DFT results

1. otherwise H-covered Si(001)-2×1 with rebonded SB steps, reaction SnH4(g) → SnH3* + H* (dissociative adsorption) at two neighbouring rebonded atoms at a step's foot (bare Si and bare Si), 4.73 nm² cell: r2SCAN+rVV10 length of the new Sn-Si bond in the product 2.57 Å, length of the new H-Si bond in the product 1.49 Å